WC-type TaC (space group P-6m2) / BLYP / heat of formation: -0.33 eV/atom [lab value: TaC (Fm-3m): formation enthalpy -146.4 kJ/mol (single crystal, 298 K)]
HfSiC2 (space group P63mc) / PBE (remark: doubtful: it includes the strain energy of another functional's geometry) / heat of formation: -0.02 eV/atom